Simulation summary

DFT-HSE06 predicts that a Hf atom (bonded to 5 O at 1.93 to 2.18 Å; 0.7 Å into the amorphous HfO2 from the SiO2/HfO2 interface nearest the channel's upper face) in a stack of La-doped HfO2/SiO2 dielectric stack on the (001) surface of silicon (remark: one small model of the interface) has a q_Hf (IAO, ground state) of 1.63 e.

DFT-HSE06 gives a Hf atom (bonded to 6 O at 2.04 to 2.20 Å; 2.4 Å from the defect's centre; 1.3 Å into the amorphous HfO2 from the interface) at an O vacancy (charge 0; 0.7 Å into the amorphous In3GaZn2O8 from the interface) in a stack of bilayer of a-HfO2 on top of a-In3GaZn2O8 (remark: one small model of the interface) a q_Hf (IAO, ground state) of 1.47 e.

DFT-HSE06 predicts that a Hf atom (bonded to 6 O at 2.00 to 2.37 Å; 2.3 Å from the defect's centre; 3.6 Å into the amorphous HfO2 from the interface) at an O vacancy with added 2 H (charge +4; 5.3 Å into the amorphous HfO2 from the interface) in a stack of bilayer of a-HfO2 on top of a-InGaZnO4 (remark: one small model of the interface; includes a wider rearrangement of the stack; the passivant doesn't stay bonded at the defect) has a q_Hf (IAO, ground state) of 1.58 e.